NaLiSnF6 in No. 149, using the NaLiTiF6 cell parameters
functional: PBEsol
computed direct band gap: 5.357 eV

Zn2GeSiN4 in No. 82, -2% isotropic strain within the (001) plane
functional: DD-RSH-CAM
computed direct band gap: 4.786 eV

Heusler ZrRu2Sn, +1% biaxial strain in (001), no Poisson relaxation
functional: MS2
computed direct band gap: 0.239 eV

Sb3GaS3Se3 in No. 146, using the In3GaS3Se3 cell parameters
functional: HSE06
computed direct band gap: 1.670 eV

Cd4BeTe5 in No. 160, uniaxially strained by -1% along [0001]
functional: HSE06
computed direct band gap: 1.795 eV

K2Li2HfTe4 in No. 21
functional: r2SCAN
computed direct band gap: 2.054 eV

B3N2P in No. 119
functional: MS2
computed direct band gap: 2.144 eV

In3AlP3Sb in No. 25, +1% isotropic strain within the (100) plane
functional: HSE06
computed direct band gap: 1.055 eV
energy relative to the unstrained structure: 2.158 meV per atom
average in-plane stress (tensile positive): 1.299 GPa

Al5As3Sb2 in No. 160
functional: HSE06
computed direct band gap: 1.344 eV
direction-averaged hole mass mh (harmonic mean): 0.246 mₑ

zinc silicon nitride in No. 160, under 5 GPa
functional: PBEsol
computed direct band gap: 0.845 eV

HfSnPt2Se8 in P2/m, -2.4% uniaxial strain along [100]
functional: r2SCAN+rVV10
computed direct band gap: 1.016 eV

cristobalite-type AlPO4 in I-4, +2.25% uniaxial strain along [100]
functional: HSE06
computed direct band gap: 7.418 eV
energy relative to the unstrained structure: 0.968 meV per atom
uniaxial stress (tension positive): 1.311 GPa

GeIBr in No. 31
functional: rVV10
computed direct band gap: 1.783 eV

InGaMgO4 in No. 160
functional: mBEEF
computed direct band gap: 2.956 eV

BiSbO3 in No. 33, uniaxially strained by +1.5% along [100]
functional: LDA
computed direct band gap: 2.283 eV

Li2Ga2Se3Te in C2, +1% biaxial strain in the (010) plane
functional: DD-r2SCANH+SOC
computed direct band gap: 3.276 eV